Simulation summary

Fe1 Ir1 Ti2 in P4/mmm; MS0; density of states within about 0.4 eV of the Fermi level 0.597 states/eV per atom; spin polarisation near the Fermi level 32.31 %; largest spin moment on one atom 1.287 μB